Simulation summary

1. copper (Cu) [Fm3̄m], cleavage fracture on a (111) plane decorated with Sn_Cu substitutional defects, 9.04 Sn per nm² or 1 per 2 primitive cells of the plane, neutral cell, cut between atomic planes 2.06 Å apart: PBEsol on rescaled r²SCAN geometries (remark: the same calculation in r2SCAN missed its lab check; the guests by themselves already part the crystal) change in relaxed cleavage energy per tin atom (energy of segregation from the crystal to the cleaved surface, negative means embrittlement) -1.29 eV, relaxed (W_sep − W_sep,pure)/W_sep,pure -57.0 %